With r2SCAN+rVV10, we obtain for a ferroelectric o-phase (Pca21) HfO₂ (001) layer between two grounded Nb (110) contacts (8 cation planes thick, bcc Nb strained to fit the film, abrupt single-domain model, polarization counted from cubic fluorite, at the interface that the polarization points away from) (remark: not checked against measurements) a N_contacts/A for O(film)–Nb(electrode) of 22.9 per nm², a shortest contact distance between film O and electrode Nb atoms of 2.12 Å, an average O(film)–Nb(electrode) contact distance of 2.22 Å, a N_contacts/A for Hf(film)–Nb(electrode) of 28.0 per nm², a shortest contact distance between film Hf and electrode Nb atoms of 2.95 Å and an average Hf(film)–Nb(electrode) contact distance of 3.53 Å.